{"formula": "LiRh5In4", "sg": "C2/m", "xc": "GGA-PBEsol", "calculated band gap [eV]": 0.00}
{"formula": "Ca10V6O25", "sg": "P-6", "xc": "HSE", "calculated band gap [eV]": 3.75}